DFT results

We ran PBEsol on r²SCAN geometries on substitutional Ta on the W site in amorphous W4N (mean over sites) (remark: not checked against measurements; a learned potential made the glass; only 1 site gave a value; sites were chosen for an easy hop of the host's atom) and found that its Q − Q_self for the vacancy hop, with W as the self-diffusing atom (barrier difference less binding) is -0.76 eV.
We ran RPBE on r²SCAN geometries on substitutional Ir on the W site in amorphous W2N (mean over sites) (remark: not checked against measurements; a learned potential made the glass; some hops differ from the host atom's; some hops end in hardly any well; sites were chosen for an easy hop of the host's atom) and found that its Q − Q_self for the vacancy hop, with W as the self-diffusing atom (barrier difference less binding) is -0.02 eV.
When Pd on W's site in amorphous WN (mean over sites) is calculated with DFT-r2SCAN (remark: not checked against measurements; a learned potential made the glass; some hops differ from the host atom's; only 2 sites gave a value; sites were chosen for an easy hop of the host's atom), the Q − Q_self for the vacancy hop, with W as the self-diffusing atom (barrier difference less binding) is -0.99 eV.
When substitutional Ge on the W site in amorphous WN (mean over sites) is calculated with DFT-r2SCAN (remark: not checked against measurements; a learned potential made the glass; some hops don't start from their lowest state; only 1 site gave a value; sites were chosen for an easy hop of the host's atom), the Q − Q_self for the vacancy hop, with W as the self-diffusing atom (barrier difference less binding) is -1.32 eV.
We ran DFT-r2SCAN on substitutional Ir on the W site in amorphous W36Si14N50 (mean over sites) (remark: not checked against measurements; a learned potential made the glass; some hops don't start from their lowest state; some hops end in hardly any well; only 2 sites gave a value; sites were chosen for an easy hop of the host's atom) and found that its Q − Q_self for the vacancy hop, with W as the self-diffusing atom (barrier difference less binding) is -0.08 eV.